wurtzite GaN (space group P6_3mc), nearest-neighbor Ca(Ga)–P(N) pair, spin-polarized, total moment 1 μB at charge state +2 and 0 μB at charge state +1, not the lowest-energy structure but a metastable one at charge state +2
functional: DFT-HSE06
remark: it has rearranged away from the named sites; one charge is never the lowest (negative U); such barriers missed their lab check, and real ones can be far lower
classical barrier to electron trapping by the defect in charge state +2, from configuration-coordinate curves: 1.33 eV
activation barrier for capture of an electron at charge +2, Marcus model: 2.30 eV
hole capture barrier E_b (classical, CCD, initial charge state q = +1): 0.14 eV
hole capture barrier from Marcus theory (initial charge state +1): 0.14 eV

H-terminated Ge(111) (one H per surface Ge atom), etch step (*Ge)GeF3 + H2O(g) → *GeH + GeF3(OH)(g) (H2O breaking the last Ge-Ge back bond; once the site has reacted with 2 HF), computational cell spanning 1.25 nm² in the surface plane
functional: HSE06-D3(BJ)//r²SCAN+rVV10
remark: its k-points omit Γ, so the gap may be too wide
calculated E_g of the thin slab before reaction, surface states included: 1.85 eV
vacuum-aligned HOMO level of the starting slab: -5.63 eV
position of the slab's lowest empty level prior to reaction, with the vacuum level set to zero: -3.78 eV

polar orthorhombic (Pca21) HfO2 with La on 6.25% of the cation sites and compensating vacancies on 1.56% of the O sites, (001) film at 0% biaxial strain, one quasi-random Hf30La2O63 cell, uniform polarization reversal with the polar and spacer layers swapping roles
functional: HSE06 on r²SCAN+rVV10 geometries
calculated band gap E_g (at the transition state): 4.84 eV

pristine CoSi2(111) terminated by a complete Si–Co–Si triple layer, I atom (bonded to Co and Si of the surface) of reacted HfI4 (split into HfI3 (on Co and Si) and I (on Co and Si)), adsorbate coverage of 0.91 per nm²
functional: r²SCAN ΔSCF on r²SCAN+rVV10 geometries
remark: not checked against measurements; other products may be lower
I 3d5/2 binding energy shift relative to I bonded to Hf in gas-phase HfI4 (work function of the adsorbate-free surface added): -1.74 eV
I 3d5/2 BE shift, initial-state part (adsorbate-free surface WF added, reference: I bonded to Hf in gas-phase HfI4): 0.80 eV
electronic relaxation part of the work-function-corrected iodine 3d5/2 XPS shift vs. I attached to Hf in HfI4 vapour (Φ of the adsorbate-free surface added): -2.54 eV

N-adatom 2×2 surface of AlN(0001), covered with H, reaction CH3(g) + H* → CH4(g) (abstraction by a radical) at a surface N adatom, cell cross-section 1.00 nm² parallel to the surface
functional: RPBE//r²SCAN+rVV10
remark: r2SCAN+rVV10 missed its lab check on barriers; a higher saddle may lie on the way; an electron probably moves on adsorption; the barrier may be largely the molecule's release from another site; the surface has already gained unpaired spins
transition-state energy relative to the adsorbed state: 0.73 eV

W (space group Im-3m), ordered substitutional alloy with Te occupying 1/16 of the W sites, charge-neutral W15Te cell with Pm-3m symmetry, uniaxial tensile loading along [100], all other stress components relaxed to zero
functional: RPBE
remark: not checked against measurements; earlier instabilities weren't tested
tensile σ_ideal (first true-stress peak): 20.8 GPa
engineering tensile strain at peak stress: 14 %
relative change in ideal tensile strength (ITS) compared with the undoped material: -24.2 %

3C-SiC (space group F-43m), Mn(Si) center, μ_tot(q = 0) = 3 μB, μ_tot(q = -1) = 4 μB
functional: HSE06 + one-dimensional multiphonon theory
remark: the carrier changes its orbital on the way; such values missed their lab check badly, and real capture can be far faster
direct nonradiative multiphonon electron capture cross section at T = 300 K, initial charge state 0: 1.4e-15 cm²
direct nonradiative multiphonon electron capture cross section at T = 150 K, initial charge state 0: 1.8e-15 cm²
direct nonradiative multiphonon electron capture cross section at T = 450 K, initial charge state 0: 1.3e-15 cm²
direct multiphonon rate coefficient for electron capture at T = 300 K into the defect with initial charge q = 0: 2.9e-08 cm³/s
E_a of the electron capture cross section around 300 K, defect initially in charge state 0: -0.01 eV

silicon on the hafnium site near the interface of a-HfO2 on a-In3GaZn2O8, at a depth of 2.5 Å in amorphous HfO2 from interface 1, 8-fold coordinated by O
functional: DFT-r2SCAN
remark: one site in one model; involves a charge at which the stack's own anions bond to each other; not converged with the cell's size; the same calculation in HSE06 missed its lab check
U_eff (q = +3): 0.23 eV
U_eff (q = +2): 0.61 eV
U_eff (q = +1): -0.09 eV

reconstructed SrO-terminated tetragonal SrTiO3(001) after hydroxylation, with bridging OH on two Sr and lattice OH, in which 1.7 OH per nm² have been replaced by F, simulation cell with a 1.21 nm² cross-section parallel to the surface
functional: rev-vdW-DF2//r²SCAN+rVV10
ΔV_vac relative to the unmodified surface, referenced to the bulk-like potential in the slab interior: 0.55 eV

clean InN(0001)-2×2 with In adatoms, reaction CH4(g) → CH3* + H* (dissociative adsorption; CH3 goes to the In rest atom and H to the In adatom) at an adatom and the nearest rest atom (bare In and bare In), 1.30 nm² cell
functional: r²SCAN+rVV10
remark: this method missed its lab check on barriers; its electronic state is in doubt; the path was followed in a higher electronic state
reverse barrier: 1.78 eV

interstitial H near the interface of Si3N4 with Al0.25Ga0.75N of either polarity, 2.0 Å into the amorphous Si3N4 from interface 2, the N face, (000-1), of Al0.25Ga0.75N against Si3N4, bonded to 1 N at charge +1, bonded to 1 N at charge -1
functional: DFT-r2SCAN
remark: one site in one model; one charge is only metastable; the defect moves or rebonds away from this site; the H stays a proton, with its electrons on the stack's own atoms; the same calculation in HSE06 missed its lab check
ε(+1/0) − E_VBM, Al0.25Ga0.75N: 2.99 eV

the reaction SiH3CH3* → CH3* + SiH3* on Si-terminated TaSi2(10-12) precovered with 7.9 Br per nm², 1.53 nm² cell
functional: RPBE//rev-vdW-DF2
remark: not checked against measurements; the surface itself rearranges; an adsorbed state may be short-lived; the layer has a lower arrangement that the search missed; may include a further rebuilding of the surface
ΔE_rxn (species adsorbed separately): 2.63 eV

amorphous Ga2O3, O atom (bonded to 3 Ga at 1.85 to 1.95 Å), defect-free, quenched sample 5
functional: r²SCAN with semicore states
remark: such values missed their lab check; a learned potential made the glass
electric quadrupole coupling constant C_Q of the O-17 nucleus: 4.92 MHz

amorphous multicomponent oxide with In, Ga and Zn cations in a mole ratio of 10:1:1, O atom (neighbours Zn at 1.91 Å (which has 4 O), In at 2.11 Å (6 O), In at 2.14 Å (6 O)), defect-free, melt-quenched sample 6, broadened by 1 eV, energy scale aligned to the experimental peak of ZnO
functional: r²SCAN with half a core hole
remark: such values missed their lab check; a learned potential made the glass
photon energy at which the O K-edge absorption cross section first reaches 0.25 Mb: 531.11 eV
absorption-weighted mean photon energy ⟨E⟩ at the O K edge from 528 to 548 eV: 538.33 eV
location of the 1st of 3 maxima in the O K-edge absorption cross-section: 533.4 eV
hν at the 2nd of 3 O K-edge absorption maxima: 538.3 eV
photon energy at the 3rd of 3 O K-edge absorption maxima: 545.6 eV

HfF4 bulk phase (space group C2/c), etch reaction HfF4(s) + 2 Htfac(g) → HfF2(tfac)2(g) + 2 HF(g) (tfac = trifluoroacetylacetonate)
functional: HSE06-D3(BJ)//r²SCAN+rVV10
remark: only r2SCAN+rVV10 has a lab check's verdict
ΔE_rxn per atom removed (overall reaction): 1.90 eV

bare monoclinic ZrO2(001), O atom (in C5H7O2; bonded to C, and to 2 Zr of the surface) of reacted acetylacetone (enol) (split into C5H7O2 (on Zr) and H (on O)), coverage 0.93 per nm²
functional: r²SCAN+rVV10
remark: the surface is metastable, as it has a lower form; other products may be lower
interatomic distance between bonded O and C atoms: 1.29 Å
shortest O(adsorbate)–Zr(surface) bond length: 2.23 Å
longest O–Zr(surf) bond length: 2.36 Å
height relative to the topmost heavy atom of the surface before adsorption: 0.6 Å

wurtzite ZnO (space group P63mc), Sb on Zn's site, charge +2, 1 unpaired electron, no free-carrier scattering, 1e20 defects/cm³, averaged over directions
functional: HSE06 (partly with r²SCAN force constants) + T-matrix and Boltzmann transport
remark: the same calculation in r2SCAN missed its lab check on dopants that give free carriers; leaves out scattering by the defect's spin or reorientation
lattice thermal conductivity at 300 K with defect scattering from the mass difference only: 44.5 W/m-K

OH-terminated amorphous Ta2O5 (4.7 OH nm⁻²), O atom (in C2H3O2; bonded to C, and to Ta of the surface) of reacted acetic acid (split into C2H3O2 (on Ta) and H (on O)), adsorbate coverage of 0.79 per nm²
functional: r²SCAN ΔSCF on r²SCAN+rVV10 geometries
remark: not checked against measurements; one small patch, and a learned potential made the glass; the surface is metastable, as it has a lower form; other products may be lower
ΔBE(O 1s) vs. O bonded to C in AcOH(g): -1.78 eV
O 1s binding-energy shift excluding final-state relaxation, relative to O bound to C in gaseous AcOH: 0.27 eV
electronic relaxation part of the oxygen 1s XPS shift, referenced to O attached to C in AcOH vapour: -2.05 eV

reaction of H3O⁺(aq) with the SiGe model cluster GeH3-SiH3 that hydrolyzes the Ge–Si bond, 3 additional explicit water molecules, 1 M etchant, direct pathway without adduct formation
functional: PBE0-D3(BJ)/SMD//B3LYP-D4
remark: this method missed its lab check; ωB97M-V's barriers for Ge and SiGe are far above those from measured etch rates
ΔG‡ at 25 °C (maximum rise in G from the reactants or any prior minimum): 195.3 kJ mol⁻¹
per-bond log10 TST rate (rate in s⁻¹) for 1 M etchant at T = 25 °C: -21.4

amorphous In-Ga-Zn oxide (In:Ga:Zn = 1:2:1), nearest metal to an H on metal at an O vacancy holding one H (charge -1; with two electrons trapped on metals)
functional: DFT-r2SCAN
remark: such values missed their lab check, which had only other elements; a learned potential made the glass; some sites may ionize in a larger cell; most sites are probably less stable than at charge +1
mean magnitude of the ¹¹⁵In quadrupolar coupling constant C_Q over 4 sites where that atom is In: 317 MHz
min. absolute ¹¹⁵In QCC (C_Q, 4 In sites): 186 MHz
maximum magnitude of the ¹¹⁵In quadrupolar coupling constant C_Q over 4 In sites: 413 MHz
1σ spread in the magnitude of C_Q(¹¹⁵In) across 4 In sites: 95 MHz

rock salt MgO, nearest-neighbor B(Mg)–V(O) pair, charge state +1
functional: DFT-r2SCAN
remark: such values missed their lab check
mean initial-state O 1s binding energy shift of 2 atoms at 2.0 Å from the defect centre, relative to the pristine crystal: 2.09 eV
initial-state O 1s BE shift vs. pristine bulk (one atom, 2.7 Å from defect center): 0.55 eV
mean initial-state O 1s binding energy shift of 2 atoms at 2.9 Å from the defect centre, relative to the pristine crystal: -0.41 eV
initial-state O 1s BE shift vs. pristine bulk (one atom, 3.4 Å from defect center): 0.42 eV
initial-state ΔE_B(O 1s), defective minus perfect crystal, for a single atom 3.6 Å from the defect centre (lower signed value of 2 site types there): -0.51 eV
O 1s BE(defective) − BE(pristine), initial state only, single atom, higher-valued of 2 kinds of site at 3.6 Å from the defect centre: 0.51 eV

alpha-Al2O3, Sc(Al) center, charge +1, spin 1/2, about C1 symmetry, nucleus: Al with 6 O at 1.84 to 1.97 Å, 1.92 Å from the atom with the most spin
functional: PBEsol on HSE06 geometries
Voronoi spin population of the atom: -0.002 electrons

CH3C(CH2)OH adsorbed on the Ir(100) surface
functional: detailed balance with unit sticking on RPBE//rev-vdW-DF2
remark: the same calculation in rev-vdW-DF2 missed its lab check on binding energies
log10 of the thermal desorption rate constant k_des in s⁻¹ at 200 °C: 12.3
log10 of the thermal desorption rate constant k_des in s⁻¹ at 300 °C: 13.3
log10 of the thermal desorption rate constant k_des in s⁻¹ at 400 °C: 14.0

Ga-Zn-O in the amorphous phase (Ga:Zn at. ratio 1:1), Ga atom (bonded to 4 O at 1.83 to 1.90 Å), non-defective cell, melt-quench realization 3
functional: LAK on r²SCAN geometries
remark: such values missed their lab check; a learned potential made the glass
gallium-71 quadrupolar coupling C_Q: 21.0 MHz

amorphous In-Ga oxide (In:Ga = 1:2), O atom (bonded to 2 Ga; to 1 In and 2 Ga without the defect; 3.68 Å from the defect) at an O vacancy holding two H (charge +2; as one H on metal and a hydroxyl; the missing O was bonded to 2 In and 1 Ga; nearest metals Ga at 1.9 Å, In at 2.7 Å, Ga at 3.0 Å, Ga at 3.2 Å and In at 3.4 Å)
functional: DFT-r2SCAN
remark: such values missed their lab check; a learned potential made the glass
electric quadrupole coupling constant C_Q of the O-17 nucleus: 3.93 MHz
η (EFG): 0.82

amorphous In2O3, In atom (bonded to 6 O; 2.63 Å from the defect) at interstitial H (charge +1; as a hydroxyl; nearest metals In at 2.6 Å, In at 2.6 Å, In at 2.6 Å, In at 2.7 Å and In at 2.8 Å)
functional: DFT-r2SCAN
remark: not checked against measurements; a learned potential made the glass; without the cell's charged background, about 0.2 eV higher per unit of positive charge; with the core hole its sign may differ
In 1s binding energy shift in the initial-state approximation, relative to the In mean in the pristine film: 0.09 eV
initial-state In 1s core-level shift (CLS) from the same atom's binding energy in the pristine structure: 0.11 eV

trigonal YOF, Nb(Y) center
functional: DD-RSH-CAM
remark: a further charge may be stable
most positive stable charge state: 2 e

homogeneous gas reaction TiF4 + GeH3 → TiF3 + GeH3F (abstraction route)
functional: CCSD(T)//ωB97X-D3(BJ)
remark: the same calculation in ωB97M-V missed its lab check on activation energies; its basis overbinds saddles with such heavy atoms, so the barrier is probably too low
298 K activation enthalpy for the doublet channel measured from the separated-reactant asymptote: 51.6 kJ mol⁻¹

the reaction HCOOH* → COOH* + H* on Mo(321) precovered with 9.0 CO per nm², 1.11 nm² cell
functional: RPBE//rev-vdW-DF2
remark: the layer has a lower arrangement that the search missed; the layer rearranges into a higher form than its reference, and a lower one may exist; the search may have missed a lower arrangement of the layer
coverage-induced shift of the transition-state energy from its clean-surface value, both relative to the gas phase: 0.95 eV

pristine RuAl(110), ordered monolayer of the amine C10H6F17N (R-NH2 → RNH2*, R = 1H,1H,2H,2H-perfluorodecyl)
functional: BEEF-vdW on rev-vdW-DF2 geometries
remark: not checked against measurements; r2SCAN+rVV10's magnetism here may be an artefact; a small difference, which magnifies errors
grafting energy per additional molecule between grafting densities of 2.28 and 2.66 nm⁻² (negative = favourable): -1.5 eV
grafting energy per additional molecule between grafting densities of 2.66 and 3.19 nm⁻² (negative = favourable): -1.1 eV

InGaZnO4 (space group P2/m), Sn on Ga's site next to a vacancy of In, with its cations ordered, on the In site with 6 O neighbours at a mean 2.19 Å, net spin 1 μB at charge -1 and 0 μB at charge -2
functional: DD-r²SCAN
remark: the same atoms are lower as another defect
trap level E_t − E_v (-/2-): 1.90 eV
trap depth E_c − E_t (-/2-): 2.18 eV

Hf0.25Zr0.75O2:Y (Pca2₁, 12.5% cation-site substitution, 3.12% of O sites vacant for charge balance), zero stress, one Zr21Hf7Y4O62 SQS supercell, coherent switching path through the t-phase
functional: DFT-r2SCAN
remark: not checked against measurements; a more distorted form of the stress-free polar phase is lower
polarization switching barrier: 21.9 meV per formula unit
ΔE between final and initial polarization states, E_final − E_initial, with dopants kept on their original sites: -7.3 meV per formula unit
P_s along c (ΔP/2): 38.0 μC cm⁻²